First-principles data

Ti2SiAs3 in P-4m2; r²SCAN; λ_L (clean limit): 67 nm; r2SCAN superconducting coherence length in the clean limit, including any spin-orbit correction: 967 nm; λ_ep⟨(ħω)²⟩ in r²SCAN, including any correction for spin–orbit coupling: 229 meV²; ω_log (r2SCAN, with any SOC correction): 18.6 meV